Calculated properties

[PET-OMAD-S (machine-learned potential)] Zn3Hg4STe6 in R3m: shear modulus (Hill average) = 14.02 GPa, Young's modulus (Hill average) = 38.07 GPa, elastic constant C11 = 63.09 GPa, elastic constant C12 = 34.70 GPa, elastic constant C13 = 31.49 GPa, elastic constant C33 = 82.15 GPa
[DFT-HSE06] TiTe3 in P2_1/m (remark: doubtful: it includes the strain energy of another functional's geometry): formation energy = -0.6 eV per atom
[DFT (LDA)] Co2Ga2Se5 in P-3m1: net magnetic moment = 0.1 μB per atom
[HSE06+D3(BJ)] AsFCl2 in Cm (remark: doubtful: it relaxed to a cell whose proportions differ from the given one's by over 8%): computed smallest direct gap = 5.197 eV, hole mass (harmonic mean over directions) = 1.521 m_e